DFT results

r²SCAN gives an added boron atom in amorphous TiSi (averaged over supercells, rate-determining saddle of the easiest path percolating through the periodic cell) (remark: a learned potential made the glass) a distance from B to the nearest host atom of 1.95 Å and a coordination number of B of 5.7.